Computed values

[HSE06] α-aluminium oxide (R-3c, No. 167), C_Al, charge 0, spin 1/2, about C3 symmetry, nucleus: Al with 6 O at 1.83 to 2.12 Å, 3.17 Å from the atom with the most spin, mean of 3 alike (remark: the isotropic part lacks core polarization): smallest-magnitude principal value of the ²⁷Al hyperfine tensor = 12.2 MHz, intermediate-magnitude principal component of A(²⁷Al) = 12.3 MHz, principal ²⁷Al hyperfine coupling of largest magnitude = 16.6 MHz
[HSE06] wurtzite AlN (P63mc), As on Al's site, charge +1, spin 1/2, about Cs symmetry, nucleus: Al with 4 N at 1.87 to 1.89 Å, 1.88 Å from the atom with the most spin, mean of 2 alike (remark: this charge is never the stable one; the isotropic part lacks core polarization): smallest-magnitude principal value of the ²⁷Al hyperfine tensor = -4.58 MHz, intermediate-magnitude principal component of A(²⁷Al) = -6.87 MHz, principal ²⁷Al hyperfine coupling of largest magnitude = -7.34 MHz
[HSE06] HZO (Pc, No. 7), Al_Hf–V_O pair, polar orthorhombic phase, Hf and Zr in alternate (001) planes, charge 0, spin 1/2, on the O site with 2 Hf and 2 Zr at a mean 2.19 Å, about C1 symmetry, nucleus: Al with 6 O at 1.90 to 2.14 Å, part of the defect, 3.79 Å from the atom with the most spin (remark: the isotropic part lacks core polarization): smallest-magnitude principal value of the ²⁷Al hyperfine tensor = -0.24 MHz, intermediate-magnitude principal component of A(²⁷Al) = -0.34 MHz, principal ²⁷Al hyperfine coupling of largest magnitude = 0.83 MHz
[HSE06] β-Ga2O3 (C2/m), Al on Ga's site next to interstitial O, charge +1, spin 1/2, on the Ga site with 6 O at a mean 2.00 Å, about C1 symmetry, nucleus: Al with 6 O at 1.84 to 1.98 Å, part of the defect, 1.91 Å from the atom with the most spin (remark: the isotropic part lacks core polarization): smallest-magnitude principal value of the ²⁷Al hyperfine tensor = -2.91 MHz, intermediate-magnitude principal component of A(²⁷Al) = -7.49 MHz, principal ²⁷Al hyperfine coupling of largest magnitude = -7.76 MHz